Simulation summary

## diamond (carbon), complex formed by a C vacancy and a substitutional N impurity, charge -2, nearly C3v symmetry, atom: the defect's N, with 3 C as neighbours
r2SCAN results
single-atom (Einstein) wavenumber (stiffest axis, with all other atoms held): 945 cm-1
single-atom (Einstein) wavenumber (middle axis, with all other atoms held): 941 cm-1
single-atom (Einstein) wavenumber (softest axis, with all other atoms held): 658 cm-1

## 4H-silicon carbide, complex formed by S at the C position and Ga at the Si position, 4H polytype, charge +1, Cs symmetry, atom: the defect's S, with 3 Si and 1 Ga as neighbours
HSE06 at r²SCAN's lattice results
single-atom (Einstein) wavenumber (stiffest axis, with all other atoms held): 428 cm-1

## h-boron nitride in P6₃/mmc, complex formed by C at the B position and Al at the B position, at the measured lattice, charge +1, C1 symmetry, atom: the defect's C, with 3 N as neighbours
PBEsol results
single-atom (Einstein) wavenumber (stiffest axis, with all other atoms held): 1252 cm-1

## disilicon dinitride oxide in Cmc2₁, complex formed by F at the O position and Al at the Si position, charge 0, C1 symmetry, atom: the defect's Al, with 3 N and 1 F as neighbours
r2SCAN results
single-atom (Einstein) wavenumber (stiffest axis, with all other atoms held): 584 cm-1
single-atom (Einstein) wavenumber (middle axis, with all other atoms held): 561 cm-1
single-atom (Einstein) wavenumber (softest axis, with all other atoms held): 400 cm-1

## theta-aluminum oxide in C2/m, complex formed by Si at the Al position and Ga at the Al position, charge +1, C1 symmetry, atom: the defect's Si, with 4 O as neighbours
PBEsol at r²SCAN's lattice results
single-atom (Einstein) wavenumber (stiffest axis, with all other atoms held): 665 cm-1

## wurtzite aluminum nitride, complex formed by C at the N position and C at the N position, charge +4, Cs symmetry, atom: the other of the defect's two C, with 1 C and 3 Al as neighbours
r2SCAN results
single-atom (Einstein) wavenumber (stiffest axis, with all other atoms held): 1321 cm-1
single-atom (Einstein) wavenumber (middle axis, with all other atoms held): 442 cm-1
single-atom (Einstein) wavenumber (softest axis, with all other atoms held): 420 cm-1

## 2H-WS2 in P63/mmc, C on S's site next to C on S's site, 2H polytype, at the measured lattice, charge -2, D3h symmetry, atom: the other of the defect's two C, with 1 C and 3 W as neighbours
r2SCAN results
single-atom (Einstein) wavenumber (stiffest axis, with all other atoms held): 718 cm-1
single-atom (Einstein) wavenumber (middle axis, with all other atoms held): 713 cm-1
single-atom (Einstein) wavenumber (softest axis, with all other atoms held): 569 cm-1

## IGZO in P2/m, complex formed by a vacant Ga site and Al at the Ga position, Ga and Zn ordered in rows, charge -3, C1 symmetry, atom: the defect's Al, with 5 O as neighbours
r2SCAN results
single-atom (Einstein) wavenumber (stiffest axis, with all other atoms held): 566 cm-1
single-atom (Einstein) wavenumber (middle axis, with all other atoms held): 478 cm-1
single-atom (Einstein) wavenumber (softest axis, with all other atoms held): 342 cm-1

## HfO2 in Pca21, N on O's site next to Si on Hf's site, charge +1, at a 3-fold site of O, C1 symmetry, atom: the defect's N, with 1 O, 1 Si and 1 Hf as neighbours
r2SCAN results
single-atom (Einstein) wavenumber (stiffest axis, with all other atoms held): 758 cm-1
single-atom (Einstein) wavenumber (middle axis, with all other atoms held): 542 cm-1
single-atom (Einstein) wavenumber (softest axis, with all other atoms held): 321 cm-1

## HfZrO4 in Pc, Mg on Hf's site, polar orthorhombic phase, Hf and Zr in alternate (001) planes, charge -2, C1 symmetry, atom: the defect's Mg, with 7 O as neighbours
r2SCAN results
single-atom (Einstein) wavenumber (stiffest axis, with all other atoms held): 313 cm-1
single-atom (Einstein) wavenumber (middle axis, with all other atoms held): 274 cm-1
single-atom (Einstein) wavenumber (softest axis, with all other atoms held): 252 cm-1

## wurtzite zinc(II) oxide in P6₃mc, complex formed by a Li interstitial and Mg at the Zn position, charge +1, Cs symmetry, atom: the defect's Mg, with 4 O as neighbours
r2SCAN results
single-atom (Einstein) wavenumber (stiffest axis, with all other atoms held): 397 cm-1
single-atom (Einstein) wavenumber (middle axis, with all other atoms held): 386 cm-1
single-atom (Einstein) wavenumber (softest axis, with all other atoms held): 375 cm-1

## rhombohedral perovskite LAO, complex formed by a H interstitial and Ca at the La position, charge 0, C1 symmetry, atom: the defect's H, with 1 O, 1 Ca and 1 La as neighbours
r2SCAN results
single-atom (Einstein) wavenumber (stiffest axis, with all other atoms held): 3114 cm-1
single-atom (Einstein) wavenumber (middle axis, with all other atoms held): 1087 cm-1
single-atom (Einstein) wavenumber (softest axis, with all other atoms held): 991 cm-1

## cubic Y2O3 in Ia-3, Ge on Y's site next to Si on Y's site, charge +2, C1 symmetry, atom: the defect's Si, with 4 O as neighbours
r2SCAN results
single-atom (Einstein) wavenumber (stiffest axis, with all other atoms held): 597 cm-1
single-atom (Einstein) wavenumber (middle axis, with all other atoms held): 593 cm-1
single-atom (Einstein) wavenumber (softest axis, with all other atoms held): 555 cm-1

## zinc-blende indium(III) phosphide, complex formed by Si at the In position and N at the P position, charge +1, C3v symmetry, atom: the defect's N, with 1 Si and 3 In as neighbours
r2SCAN results
single-atom (Einstein) wavenumber (stiffest axis, with all other atoms held): 550 cm-1
single-atom (Einstein) wavenumber (middle axis, with all other atoms held): 347 cm-1
single-atom (Einstein) wavenumber (softest axis, with all other atoms held): 347 cm-1

## cubic gallium(III) phosphide, complex formed by Si at the Ga position and Si at the Ga position, charge +1, C2v symmetry, atom: the other of the defect's two Si, with 4 P as neighbours
r2SCAN results
remark: a nearby empty level may soften the modes too much
single-atom (Einstein) wavenumber (stiffest axis, with all other atoms held): 358 cm-1
single-atom (Einstein) wavenumber (middle axis, with all other atoms held): 350 cm-1
single-atom (Einstein) wavenumber (softest axis, with all other atoms held): 302 cm-1

## wurtzite gallium(III) nitride in P6₃mc, complex formed by a vacant Ga site and S at the N position, charge -2, Cs symmetry, atom: the defect's S, with 3 Ga as neighbours
r2SCAN results
single-atom (Einstein) wavenumber (stiffest axis, with all other atoms held): 372 cm-1
single-atom (Einstein) wavenumber (middle axis, with all other atoms held): 365 cm-1
single-atom (Einstein) wavenumber (softest axis, with all other atoms held): 294 cm-1